With rev-vdW-DF2, we obtain for W$_3$MoSe$_7$Te (space group P3m1) a m$_h$* (harmonic average over directions) of 1.437 mₑ. Calculations on HgZnSeTe (space group R3m) with MACE-MPA-0+D3(BJ) (machine-learned potential) yield an elastic stiffness c44 of 11.94 GPa, a Hill-averaged Poisson ratio of 0.361, a longitudinal acoustic velocity (polycrystalline average) of 3.082 km s⁻¹, a transverse elastic wave velocity in the polycrystal of 1.435 km s⁻¹ and a θ$_D$ from elastic constants of 156.9 K.